{"compound": "Nd3CuSnS7", "space_group": "P63", "method": "r²SCAN", "remark": "4f moments left out", "magnetic moment per atom [μ_B/atom]": 0.0}
{"compound": "yttrium metaborate (YB3O6)", "space_group": "C2", "method": "PBEsol", "magnetic moment per atom [μ_B/atom]": 0.0}
{"compound": "BaSb2", "space_group": "P21/m", "method": "r2SCAN+rVV10", "magnetic moment per atom [μ_B/atom]": 0.0}
{"compound": "HfTiTc", "space_group": "Cmcm", "method": "r²SCAN", "magnetic moment per atom [μ_B/atom]": 0.0}